Computed values

a single Ru adatom at an A step (with a square microfacet), with Bi in every third site of its edge, of Ru(0001) was studied in r2SCAN+rVV10 (remark: this method missed its lab check on barriers; the adatom is metastable, as it's lower once it enters or rearranges the surface; functionals disagree on its spin; the slab's magnetism may be an artefact; the added element's arrangement is assumed), where its hopping barrier on the upper terrace equals 0.513 eV, its hopping barrier along the step's foot equals 1.459 eV, its barrier for descending the step by a hop, from its upper edge equals 0.775 eV, its Ehrlich-Schwoebel barrier by a hop (descent saddle less terrace saddle) equals 0.530 eV, its barrier for descending the step by exchange, from its upper edge equals 0.417 eV and its Ehrlich-Schwoebel barrier by exchange (descent saddle less terrace saddle) equals 0.172 eV.
a single Au adatom at a close-packed step of Cu(100) was studied in r2SCAN+rVV10 (remark: this method missed its lab check on barriers), where its hopping barrier on the upper terrace equals 0.605 eV, its hopping barrier along the step's foot equals 0.330 eV, its barrier for descending the step by a hop, from its upper edge equals 0.816 eV, its Ehrlich-Schwoebel barrier by a hop (descent saddle less terrace saddle) equals 0.266 eV, its barrier for descending the step by exchange, from its upper edge equals 0.715 eV and its Ehrlich-Schwoebel barrier by exchange (descent saddle less terrace saddle) equals 0.166 eV.